[LDA (VWN)] GaPdRhNi (space group F-43m): density of states within about 0.2 eV of the Fermi level = 1.250 states/eV per atom, mean Fermi velocity = 1.590 10⁵ m/s, spin polarisation near the Fermi level = -52.66 %, largest spin moment on one atom = 0.480 μB
[vdW-DF3-opt2] PtTaF6 (space group C2/m): density of states within about 0.2 eV of the Fermi level = 0.487 states/eV per atom
[GGA-PBEsol] MgLa2CrO6 (space group R-3), -1.6% biaxial strain in the (0001) plane: density of states within about 0.2 eV of the Fermi level = 0.512 states/eV per atom, spin polarisation near the Fermi level = 100 %, largest spin moment on one atom = 1.845 μB, energy relative to the unstrained cell = 6.474 meV/atom, mean in-plane stress, positive in tension = -5.481 GPa
[rVV10] Ag2S3 (space group R-3m): density of states within about 0.2 eV of the Fermi level = 0.539 states/eV per atom